Simulation summary

Formula & Space group & Method & Remark & Result & observed \\
\hline
Zr$_{8}$MoWGe$_{6}$ & I-42m & r²SCAN & - & density 8.126 g/cm³; mean distance to the nearest neighbour 2.732 Å; lattice constant a 10.55 Å; lattice constant c 5.310 Å; mean distance from Mo to its 6 nearest neighbours 2.664 Å; mean distance from W to its 6 nearest neighbours 2.663 Å & - \\
La$_{6}$Ru$_{6}$Zn$_{2}$Cd & Immm & r²SCAN & - & density 8.441 g/cm³; mean distance to the nearest neighbour 2.776 Å; lattice constant a 5.829 Å; lattice constant b 8.464 Å; lattice constant c 13.42 Å; mean distance from Zn to its 4 nearest neighbours 2.690 Å & - \\
Li5CuSb2S8 & P1 & GGA-PBEsol & - & density 2.954 g/cm³; mean distance to the nearest neighbour 2.342 Å; lattice constant a 6.345 Å; lattice constant b 6.712 Å; lattice constant c 7.895 Å; mean distance from Cu to its 4 nearest neighbours 2.272 Å & - \\
Rb$_{8}$Na$_{4}$BiAs$_{3}$ & Imm2 & GGA-PBEsol & - & density 3.401 g/cm³; mean distance to the nearest neighbour 3.360 Å; lattice constant a 5.495 Å; lattice constant b 22.60 Å; lattice constant c 9.510 Å; mean distance from Bi to its 3 nearest neighbours 3.256 Å & - \\
Sr$_{2}$Bi$_{2}$NiTe$_{2}$O$_{12}$ & R-3 & HSE & - & density 7.460 g/cm³; mean distance to the nearest neighbour 2.039 Å; lattice constant a 5.586 Å; lattice constant c 27.16 Å; mean distance from Sr to its 12 nearest neighbours 2.850 Å & - \\
NiPdAl$_{2}$ & P2$_{1}$ & r²SCAN & - & density 6.859 g/cm³; mean distance to the nearest neighbour 2.451 Å; mean distance from Pd to its 7 nearest neighbours 2.553 Å; mean distance from Ni to its 7 nearest neighbours 2.520 Å & - \\
Hf$_{8}$B$_{5}$C$_{3}$ & I4/mmm & r²SCAN & - & density 11.78 g/cm³; mean distance to the nearest neighbour 2.352 Å; lattice constant a 6.717 Å; lattice constant c 9.484 Å; mean distance from C to its 6 nearest neighbours 2.357 Å; mean distance from B to its 6 nearest neighbours 2.384 Å & - \\
NbW2S3Te2Se & Cm & r²SCAN+D3(BJ) & - & density 7.650 g/cm³; mean distance to the nearest neighbour 2.486 Å; lattice constant a 13.25 Å; lattice constant b 3.374 Å; lattice constant c 10.22 Å; β of the conventional cell 122.1 ° & - \\
CaSn$_{3}$Se$_{4}$ & Pm-3m & r²SCAN & - & density 5.453 g/cm³; mean distance to the nearest neighbour 3.004 Å; lattice constant a 6.008 Å; mean distance from Sn to its 6 nearest neighbours 3.004 Å; mean distance from Ca to its 6 nearest neighbours 3.004 Å & - \\
GeSb$_{3}$ & R-3m & r²SCAN & - & density 6.282 g/cm³; mean distance to the nearest neighbour 2.744 Å; lattice constant a 8.311 Å; lattice constant c 11.61 Å; mean distance from Sb to its 3 nearest neighbours 2.822 Å; mean distance from Ge to its 3 nearest neighbours 2.744 Å & - \\
Ti4Co3IrRh4 & P2/c & GGA-PBEsol & - & density 10.21 g/cm³; mean distance to the nearest neighbour 2.549 Å; lattice constant a 5.232 Å; lattice constant b 7.544 Å; lattice constant c 8.292 Å; β of the conventional cell 104.9 ° & - \\
Ag$_{12}$AlGa$_{5}$ & P-62m & r²SCAN & - & density 9.215 g/cm³; mean distance to the nearest neighbour 2.741 Å; mean distance from Al to its 11 nearest neighbours 2.789 Å; mean distance from Ga to its 11 nearest neighbours 2.824 Å & - \\
Mg$_{4}$PdPtH$_{8}$ & Cmmm & r²SCAN & - & density 5.383 g/cm³; mean distance to the nearest neighbour 1.830 Å; lattice constant a 4.427 Å; lattice constant b 12.79 Å; lattice constant c 4.432 Å; mean distance from Pd to its 2 nearest neighbours 1.619 Å & - \\
Mn2VCo4Ga & Amm2 & r²SCAN & doubtful & density 8.227 g/cm³; mean distance to the nearest neighbour 2.456 Å; lattice constant a 5.725 Å; lattice constant b 5.766 Å; lattice constant c 11.40 Å; mean distance from Mn to its 8 nearest neighbours 2.484 Å & - \\
PdPt2Pb7 & Fmm2 & r²SCAN & - & density 12.69 g/cm³; mean distance to the nearest neighbour 2.916 Å; lattice constant a 10.20 Å; lattice constant b 14.13 Å; lattice constant c 14.14 Å; mean distance from Pt to its 9 nearest neighbours 3.000 Å & - \\
Ag2FeSnS4 & Pmn21 & GGA-PBEsol & not the ground state & density 4.902 g/cm³; mean distance to the nearest neighbour 2.333 Å; lattice constant a 7.746 Å; lattice constant b 6.924 Å; lattice constant c 6.550 Å; mean distance from S to its 4 nearest neighbours 2.431 Å & Ag2FeSnS4 (hocartite, tetragonal, I-42m): density = 4.77 g/cm³ \\